First-principles data

Task: estimate the TPSSh result for Cd2PbS2Te in P3m1.
Answer: theoretical band gap 1.19 eV

Task: estimate the PET-OMat-S (machine-learned potential) result for zinc silicon nitride in R3m, No. 160 (remark: without LO-TO splitting).
Answer: highest zone-center phonon 984 cm-1

Task: estimate the WC result for KRbLaBiSe4 in P2/m.
Answer: volume 31.9 Å³/atom

Experiment gives Ti2AlN (MAX phase, P63/mmc) a band gap of 0 eV (a metal, no gap).
Q: What does optB86b-vdW give for Ti2AlN (titanium aluminum nitride) in R3m, No. 160?
A: The theoretical band gap is 0.00 eV.

Q: What does hybrid DFT (HSE06) give for ScY2AlN4 in P2/m?
A: The theoretical band gap is 1.25 eV.

Task: estimate the rVV10 result for V4Te7Se in P3m1, No. 156.
Answer: spin polarisation near the Fermi level 44.50 %, shear modulus (Hill average) 15.55 GPa, Young's modulus (Hill average) 40.60 GPa, largest spin moment on one atom 1.343 μB and Poisson's ratio (Hill average) 0.305

Task: estimate the ωB97X result for cubic Na3PSe4 in I-43m.
Answer: theoretical band gap 6.97 eV

As measured, unstrained ZnS (sphalerite, F-43m) has a band gap of 3.6 eV (at Γ).
Task: estimate the hybrid DFT (HSE06) result for cubic zinc monosulfide (+1% biaxial strain in the (111) plane, other dimensions held).
Answer: theoretical smallest direct gap 3.263 eV

When unstrained Bi2O3 (P21/c) is measured, the refractive index is 2.45 (at 589 nm).
Task: estimate the HLE16 result for epsilon-Bi2O3 in Pccn (+3% biaxial strain in the (100) plane).
Answer: mean electronic relative permittivity 4.408 and long-wavelength refractive index (mean over directions) 2.100

Q: What does hybrid DFT (HSE06) give for AuGeAs2 in C2/m, No. 12 (at 10 GPa)?
A: The lowest optical phonon at the zone centre (negative if imaginary) is 55.12 cm⁻¹.

Task: estimate the r2SCAN+D3(BJ) result for diarsenic triselenide in C2/m, No. 12 (-1.5% uniaxial strain along [010]).
Answer: energy relative to the unstrained cell 1.596 meV/atom and uniaxial stress, positive in tension -1.442 GPa

Task: estimate the DFT (PBEsol) result for the Sr-Rh-Zn compound SrRh3Zn2 in P6/mmm, No. 191.
Answer: lowest optical phonon at the zone centre (negative if imaginary) 37.24 cm⁻¹